First-principles data

Li7Sn2 (Cmmm) (+1% uniaxial strain along [010]) was studied in LDA+SOC, where its density of states within about 0.4 eV of the Fermi level equals 0.166 states/eV per atom. Within LDA, Ag6Au5Sb3 (#156) (remark: doubtful) is found to have a density of states within about 0.4 eV of the Fermi level of 0.336 states/eV per atom. Within PBE, Hg2Pt2O7 (#227) (+2% uniaxial strain along [001], other dimensions held) (remark: doubtful) is found to have a density of states within about 0.4 eV of the Fermi level of 0.512 states/eV per atom. Within RPBE, Ta5N6 (#193) (remark: doubtful) is found to have a density of states within about 0.4 eV of the Fermi level of 0.276 states/eV per atom. Measurements on Fe3O4 (Fd-3m) at ambient pressure find an ordered moment of 4 μB (powder, for Fe, 298 K, A (tetrahedral) site, room temperature uncertain). Within r2SCAN, magnetite (Fe3O4) (at 6 GPa) is found to have a density of states within about 0.4 eV of the Fermi level of 0.399 states/eV per atom, a spin polarisation near the Fermi level of -84.71 % and a largest spin moment on one atom of 3.744 μB. Measurements on CoFe (ordered CsCl type, Pm-3m) find an ordered moment of 3.05 μB (for Fe, approximate). CoFe (P-1) was studied in TPSS, where its density of states within about 0.4 eV of the Fermi level equals 0.772 states/eV per atom, its spin polarisation near the Fermi level equals -56.65 % and its largest spin moment on one atom equals 2.605 μB. NaMo6Se8 (R-3) (+3% biaxial strain in the (10-10) plane, other dimensions held) was studied in vdW-DF-cx, where its density of states within about 0.4 eV of the Fermi level equals 0.515 states/eV per atom. Within vdW-DF-C09, CuInI4 (R-3m) is found to have a density of states within about 0.4 eV of the Fermi level of 0.762 states/eV per atom. ordered NbZr0.5Ti0.5O4 (#25) was studied in PBEsol (remark: doubtful), where its density of states within about 0.4 eV of the Fermi level equals 0.559 states/eV per atom and its spin polarisation near the Fermi level equals 20.80 %. Within r²SCAN+SOC, Ti3W3Al2C4 (P3m1) is found to have a density of states within about 0.4 eV of the Fermi level of 0.374 states/eV per atom. AlTa3C2 MAX phase was studied in PW91, where its density of states within about 0.4 eV of the Fermi level equals 0.207 states/eV per atom. Within r2SCAN, NbHfSiGeO8 (#119) is found to have a density of states within about 0.4 eV of the Fermi level of 0.251 states/eV per atom.